DFT results

BEEF-vdW gives the (110) face of Ti5Co3Al2 intermetallic (P4/mmm) (8.1 Å thick film) a N(E) within ~0.2 eV of EF of 0.953 states/eV per atom, a spin polarisation in the vicinity of the Fermi level of 4.84 % and a maximum site-projected spin moment of 0.332 μ_B.
r²SCAN+rVV10 gives a two-dimensional (2D) nanosheet of CoTeS (P3m1) (N = 2 layers) a computed E_gap of 0.00 eV.
BEEF-vdW predicts that the (10-11) face of Pt4Ag intermetallic (R-3m) (7.2 Å thick film) has a work function φ of 5.68 eV.
PET-OMat-S+D3(BJ) (machine-learned potential) predicts that strontium calcium germanide (SrCa3Ge2) (Pmc2_1) has a bulk modulus of 36 GPa.
r²SCAN+D3(BJ)-ATM predicts that imiterite (Ag2HgS2) (P2_1/c) has a computed E_gap of 0.91 eV.
r²SCAN+rVV10 predicts that Fe substituting for W in WTi2VC4 (R-3m) (1 in 4) has a N(E) within ~0.4 eV of EF of 0.340 states/eV per atom.
DFT-LDA gives AgInSTe (Cc) (remark: doubtful: it includes the strain energy of another functional's geometry) an E_form of -0.30 eV atom⁻¹.
DFT (PBEsol) predicts that Al_Ga in titanium gallium nitride (Ti4GaN2) (Cmcm) (1 of 6 replaced) has a ΔE_sub of 0.65 eV.
HSE06 hybrid DFT predicts that Bi substituting for Sn in MgSnF6 (R-3) (1 in 4) has a ΔE_sub of 3.41 eV.
rev-vdW-DF2 predicts that Mg2Pb2Se3Te (P1) has a computed widest band gap in the vicinity of the Fermi level of 1.041 eV and a computed E_gap (HOMO-LUMO) of 1.041 eV.
r2SCAN meta-GGA predicts that Pt_Rh× in platinum rhodium sulfide (PtRh2S4) (I4_1/amd) (28-atom supercell) has a N(E) within ~0.4 eV of EF of 0.497 states/eV per atom.
r²SCAN0 gives a neutral Te vacancy (site 2 of 2) in Cd2Hg2SeTe3 (Pmm2) (32-atom cell) a computed widest band gap in the vicinity of the Fermi level of 2.160 eV and a computed E_gap (HOMO-LUMO) of 2.160 eV.